DFT results

[r²SCAN] Mg3Rh4Ta (space group Pmmm), (0 1 1)-oriented surface, MgRh termination above MgRh and TaRh: work function = 3.6 eV